Simulation summary

When CuOTeV in P4/nmm (+0.5% biaxial strain in the (001) plane) is calculated with DFT-PBEsol, the cell volume per atom is 15.3 Å^3/atom.
When AsNaPb in P4_2/mmc is calculated with SevenNet-0 (machine-learned potential), the cell volume per atom is 31.9 Å^3/atom.